DFT results

MnPd5 [P-62m], +4.5% shear strain between [1-100] and [11-20] by GGA-PBEsol (remark: not the ground state; doubtful: the differences between the cells may be largely numerical noise or rounding; without LO-TO splitting) → highest optical phonon frequency at Γ 225 cm⁻¹
CaSr$_{2}$Sb$_{2}$ [P$\bar{3}$m1] by LDA (remark: without LO-TO splitting) → highest optical phonon frequency at Γ 149 cm⁻¹
CaH$_{2}$CdO$_{2}$Cl$_{2}$ [P3m1] by LDA (remark: without LO-TO splitting) → highest optical phonon frequency at Γ 3589 cm⁻¹
IrPdCuGa [F$\bar{4}$3m], under biaxial strain of +2% in the (001) plane by r²SCAN (remark: without LO-TO splitting) → highest optical phonon frequency at Γ 207 cm⁻¹
Ti$_{2}$Os$_{3}$P$_{2}$ [R3m] by PBEsol+U (remark: without LO-TO splitting) → highest optical phonon frequency at Γ 335 cm⁻¹
MgHgS2 [R-3m] by N12 (remark: without LO-TO splitting) → highest optical phonon frequency at Γ 381 cm⁻¹
Mn$_{3}$Si [Pm$\bar{3}$n], in the unit cell of Mo$_{3}$Si by r²SCAN (remark: doubtful; without LO-TO splitting) → highest optical phonon frequency at Γ 393 cm⁻¹
3C-BaOsO$_{3}$, under an applied pressure of 8 GPa by GGA-PBEsol (remark: without LO-TO splitting) → highest optical phonon frequency at Γ 664 cm⁻¹
orthorhombic RuB$_{2}$, under biaxial strain of +0.5% in the (100) plane by GGA-PBEsol (remark: without LO-TO splitting) → highest optical phonon frequency at Γ 832 cm⁻¹
Sc$_{2}$Br$_{4}$ICl [Cm] by HSE06+D3 (remark: without LO-TO splitting) → highest optical phonon frequency at Γ 314 cm⁻¹
Sc$_{6}$As$_{2}$PSe$_{3}$ [C2/m], ε = +2.4% along [100], all other strain components zero by r²SCAN (remark: without LO-TO splitting) → highest optical phonon frequency at Γ 296 cm⁻¹
Nb$_{2}$MoCo [P4/mmm], ε = +3.6% along [001], all other strain components zero by SevenNet-l3i5 (machine-learned potential) (remark: without LO-TO splitting) → highest optical phonon frequency at Γ 199 cm⁻¹